DFT results

At the r²SCAN ΔSCF on r²SCAN+rVV10 geometries level, a surface C atom (bonded to 3 H, and to C of the adsorbate; 0.2 Å below the adsorbate-free surface's top heavy atom) beside reacted acetic acid (turned into C3H7O2 (with CH3 from the slab, on Si)) on low-cristobalite SiO<sub>2</sub> (101) facet carrying trimethylsilyloxy groups at 2.4/nm² and OH at 2.4/nm² (adsorbate coverage of 0.61 per nm²) (remark: its lab check passed, but had no case like this; one of several forms of this termination; other products may be lower) shows a C 1s core-level binding energy (CLBE, from the surface's pre-adsorption vacuum level, aligned to one measured peak) of 289.76 eV.